Simulation summary

We ran DFT (PBEsol) on a neutral Cu-on-W antisite defect (Cu<sub>W</sub>) in tetragonal WCu in P4/mmm (under -3% of biaxial strain in the (001) plane, 32-atom cell, W-rich) and found that its formation enthalpy is -0.6 eV.